bare TiN(100) surface relative to an amorphous Si3N4 surface with NH2 and NH densities of 4.3 and 4.3 nm⁻², initial uptake of tricarbonyl(1,3-cyclohexadiene)ruthenium after the inhibitor bis(dimethylamino)dimethylsilane (100 Pa; a full layer wherever it stays), precursor at 10 Pa by transition-state theory on optB88-vdW//r²SCAN+rVV10 (no better than guessing on published processes) (remark: r2SCAN+rVV10 missed its lab check on sticking probabilities; first steps on ideal surfaces, not a film's selectivity; one patch of a glass that a learned potential made; the limits are for a further step that takes 1 s or no time; the slab has a lower form; this approach missed its lab check on selectivity; uptake on TiN(100) is rough) => lower limit of log10 of the uptake rate on TiN(100) over that on Si3N4 (350 °C) 6.6, upper limit of log10 of the uptake rate on TiN(100) over that on Si3N4 (350 °C) 9.5